{"formula": "Ca₂BeSi₃", "sg": "#191", "xc": "r²SCAN", "formation energy per atom [eV atom⁻¹]": -0.47}
{"formula": "Th₃NiIr₂", "sg": "#63", "case": "NM calculation", "xc": "r²SCAN", "formation energy per atom [eV atom⁻¹]": -0.86}
{"formula": "CuCr₄VS₈", "sg": "#156", "xc": "r²SCAN", "formation energy per atom [eV atom⁻¹]": -0.97}
{"formula": "MnCr₅O₁₆", "sg": "#2", "xc": "r2SCAN+U", "formation energy per atom [eV atom⁻¹]": -1.63}
{"formula": "U₂VN₄", "sg": "#139", "case": "NM calculation", "xc": "r²SCAN", "formation energy per atom [eV atom⁻¹]": -1.42}
{"formula": "sodium hydroxide", "sg": "#36", "xc": "PBE", "formation energy per atom [eV atom⁻¹]": -1.32, "measured": "NaOH (Cmcm): formation enthalpy = -427 kJ/mol (298 K)"}
{"formula": "W₃FeB₃", "sg": "#63", "case": "NM calculation", "xc": "r²SCAN", "formation energy per atom [eV atom⁻¹]": -0.35}
{"formula": "NaLi(BF₄)₂", "sg": "#46", "xc": "r2SCAN0", "formation energy per atom [eV atom⁻¹]": -3.25}
{"formula": "Fe6NiAu", "sg": "I4/mmm", "xc": "r²SCAN", "formation energy per atom [eV atom⁻¹]": 0.08}
{"formula": "chlorotrifluorosilane", "sg": "#160", "xc": "r2SCAN+rVV10", "formation energy per atom [eV atom⁻¹]": -2.90}
{"formula": "K₁₃Fe₄O₁₇", "sg": "#82", "xc": "r2SCAN+U", "formation energy per atom [eV atom⁻¹]": -1.47}
{"formula": "BaCoS2", "sg": "Cmcm", "xc": "HSE06", "formation energy per atom [eV atom⁻¹]": -1.58}
{"formula": "KTl₄O₂I", "sg": "#11", "xc": "r2SCAN+rVV10", "formation energy per atom [eV atom⁻¹]": -0.85}
{"formula": "B2 ScCu", "sg": "Pm-3m", "xc": "PBE", "formation energy per atom [eV atom⁻¹]": -0.28}
{"formula": "Rb3VO4", "sg": "P21", "xc": "r²SCAN", "formation energy per atom [eV atom⁻¹]": -2.32}
{"formula": "HoPd₄Au₂Tl", "sg": "#139", "xc": "vdW-DF3-opt2", "formation energy per atom [eV atom⁻¹]": -0.54}
{"formula": "RbLaFe4As4", "sg": "P4/mmm", "xc": "r²SCAN", "formation energy per atom [eV atom⁻¹]": -0.56}
{"formula": "Rb₂Cu₃O₄", "sg": "#166", "xc": "r2SCAN+rVV10", "formation energy per atom [eV atom⁻¹]": -1.01}
{"formula": "Cs₄Ba₃Mg₁₀P₁₀", "sg": "#139", "xc": "LAK", "formation energy per atom [eV atom⁻¹]": -0.91}
{"formula": "Zn₂NI", "sg": "#62", "xc": "HSE06", "formation energy per atom [eV atom⁻¹]": -0.30}
{"formula": "potassium hexachloromolybdate(IV)", "sg": "#139", "xc": "r2SCAN+U", "formation energy per atom [eV atom⁻¹]": -1.66, "measured": "K2MoCl6 (Fm-3m): formation enthalpy = -1475 kJ/mol (single crystal, 298 K)"}
{"formula": "FeB₂O₄", "sg": "#148", "xc": "r2SCAN+U", "formation energy per atom [eV atom⁻¹]": -2.26}
{"formula": "Zr3Cu4Si4", "sg": "Immm", "xc": "r²SCAN", "formation energy per atom [eV atom⁻¹]": -0.62}
{"formula": "MgCr2O4", "sg": "Fd-3m", "xc": "PBE", "formation energy per atom [eV atom⁻¹]": -2.22, "measured": "formation enthalpy = -426.3 kcal/mol (298 K)"}
{"formula": "manganese(II) oxide", "sg": "#136", "xc": "PBE", "formation energy per atom [eV atom⁻¹]": -1.33, "measured": "MnO (cubic, Fm-3m): formation enthalpy = -385 kJ/mol (298 K)"}
{"formula": "TlInO2Cl2", "sg": "Pmm2", "xc": "r2SCAN+rVV10", "formation energy per atom [eV atom⁻¹]": -1.29}
{"formula": "maricite sodium nickel phosphate", "sg": "#62", "xc": "r²SCAN", "formation energy per atom [eV atom⁻¹]": -2.10}
{"formula": "Cu₃SnI₆", "sg": "#149", "xc": "r2SCAN+rVV10", "formation energy per atom [eV atom⁻¹]": -0.27}
{"formula": "TiHg", "sg": "P4/mmm", "xc": "r²SCAN", "formation energy per atom [eV atom⁻¹]": -0.12}
{"formula": "Mn₃Ni₃SbAs₂", "sg": "#189", "xc": "r²SCAN", "formation energy per atom [eV atom⁻¹]": -0.32}
{"formula": "Ca₂Mn₂PdSb₄", "sg": "#99", "xc": "r²SCAN", "formation energy per atom [eV atom⁻¹]": -0.67}
{"formula": "UAuP", "sg": "#194", "xc": "PBE", "formation energy per atom [eV atom⁻¹]": -0.33}